Calculated properties

Task: estimate the r2SCAN+U+rVV10 result for Bi2CoO5 (P1, #1).
Answer: ΔHf -1.3 eV per atom

Q: What does r2SCAN+U give for Mg11Mn7Fe2GaRhTiGe7O40 (R3m, #160)?
A: The shear modulus is 87 GPa and the Young's modulus (Y) is 223 GPa.

Task: estimate the PBEsol+DMFT at 600 K with a fixed double counting result for Fe2Co3Sn (C2/m, #12).
Answer: DMFT magnetic-ion character of the band-edge states (lesser of the two edge values, 0 if there is no gap or a broad band defines it) 0.00 % and site-averaged persistent magnetic moment μ_Fe in DMFT 2.13 μ_B

Q: What does r2SCAN meta-GGA give for Co6GaGe (P-6m2)?
A: The ΔHf is 0.0 eV per atom.

Q: What does r2SCAN meta-GGA give for Li5AlSe4 (P-42m, #111)?
A: The cell volume per atom is 20 Å3/atom.

Q: What does r2SCAN meta-GGA give for Mn2RhIr (P4/mmm, #123)?
A: The maximum on-site magnetic moment is 3.54 μ_B, the spontaneous magnetization is 0.00 T, the magnitude of the spin polarization at the Fermi level is 0.00 % and the energy of the lowest non-ferromagnetic order relative to the ferromagnetic state is -73 meV per magnetic atom.

Task: estimate the r2SCAN meta-GGA result for La6NbNi (Imma).
Answer: maximum on-site magnetic moment 0.12 μ_B, spontaneous magnetization 0.01 T, magnitude of the spin polarization at the Fermi level 3 % and energy of the lowest non-ferromagnetic order relative to the ferromagnetic state 41 meV per magnetic atom

Task: estimate the r2SCAN+U+rVV10 result for (H3O)Fe2O(AsF6)4F (Pmn2_1, #31).
Answer: maximum on-site magnetic moment 3.77 μ_B, spontaneous magnetization 0.00 T and energy of the lowest non-ferromagnetic order relative to the ferromagnetic state -173 meV per magnetic atom

Task: estimate the r2SCAN meta-GGA result for Hf2Mn3Fe (R-3m, #166).
Answer: density ρ 10.49 g/cm³, E_hull (compound itself excluded from the hull) 72 meV per atom, cohesive energy 4.65 eV per atom and D(EF) 0.86 per eV per atom

Task: estimate the r2SCAN meta-GGA result for SrInO2(NO2) (P2_1/c, #14).
Answer: cell volume per atom 14 Å3/atom

Task: estimate the r2SCAN meta-GGA result for the (11-28) surface of La2PdAs2 (P6_3/mmc, #194).
Answer: surface energy 1.0 J/m2

Q: What does r2SCAN meta-GGA give for Ta3C (C2/m, #12) (NSP calculation)?
A: The cell volume per atom is 15 Å3/atom.